Computed values

crystal & symmetry & case & method & remark & Gd–As bond-stretching stiffness for each of the 4 As atoms closest to Gd [eV/Å²] \\
\hline
zinc-blende InAs & F-43m & Gd on In's site, neutral & r2SCAN & the host's gap nearly or wholly closes in this functional & 5.9 \\